First-principles data

## Ta2Nb3V2N7 [P3m1], Cl on the N site (Cl_N) (site 4 of 7), Cl doping level: 4.76%
HSE results
remark: doubtful
largest local magnetic moment (spin contribution): 0.000 Bohr magnetons

## LiRaFeF6 [P312]
r²SCAN results
net magnetic moment μ: 0.6 Bohr magnetons per atom

## RhPoBr [C2/m], atomically thin sheet, 2-layer
rVV10 results
electron affinity: 4.4 eV

## Ga2PSb [C2/m]
r²SCAN results
volume: 20 Å^3/atom

## IrF3 (iridium(III) fluoride) [R-3c], (10-10) surface plane, 4.3 Å slab
HSE results
remark: doubtful
E_vac − E_F: 8.0 eV

## Ba2Pt6SnGe [C2/m], neutral H at an interstitial site (H_i), 30-atom host supercell, chemical potentials taken from the elemental phases
HSE results
remark: doubtful: it includes the strain energy of another functional's geometry
ΔE_f: 0.1 eV

## Cs4RhO4 [I4/m], (100) surface, 8.6 Å film
r2SCAN+D3(BJ) results
remark: not the ground state
electron affinity: 1.0 eV

## Pb4Zn3SnSe4Te4 [C2/m]
r²SCAN results
calculated band gap: 0.0 eV